First-principles data

SiO2 on pseudomorphic Si0.5Ge0.5(001) with the in-plane lattice constant of Si, Si dangling bond (backed by two Si and one Ge, a centre of the Pb family) near the interface, 0.9 Å into the Si0.5Ge0.5 from interface 1, total charge +1, reaction: Si-H + H on an anion → bare Si + H2; HSE06 (remark: one path at one site in one model; the reactants have a lower arrangement; this method missed its lab check); energy of the initial state relative to the neutral dangling bond alone, H2 in the gas and a hole at the valence edge of Si0.5Ge0.5 0.00 eV